Simulation summary

monoclinic AuAgPt$_2$ (No. 10), (001) plane strained biaxially by +2% by HISS (remark: doubtful) => energy relative to the unstrained cell 13.58 meV/atom
orthorhombic GeSi$_3$ (No. 59), (001) plane strained biaxially by -1.5% by Tersoff (force field) => energy relative to the unstrained cell 4.335 meV/atom, mean in-plane stress, positive in tension -2.256 GPa